Calculated properties

1. Sr2CuGa (No. 160): r2SCAN theoretical density 3.81 g/cm³, E_compound − E_competing phases 17 meV per atom, energy of cohesion 2.86 eV atom⁻¹, N(EF) 0.71 per eV per atom
2. Ba2Bi2Sb (No. 44): r2SCAN+rVV10 formation enthalpy -0.99 eV atom⁻¹
3. ThCoH6 (No. 166): r2SCAN formation enthalpy -0.40 eV atom⁻¹
4. LiBiOI2 (No. 129): rev-vdW-DF2 volume per atom 25.5 Å³ per atom